Within PET-OMat-S (machine-learned potential), In₂GaAsSb₂ [P3m1] is found to have a VRH shear modulus G of 21.28 GPa, a modulus of elasticity (Hill average) of 54.41 GPa, a c11 of 72.78 GPa, a c12 of 27.28 GPa, a c13 of 22.02 GPa and a c33 of 80.12 GPa.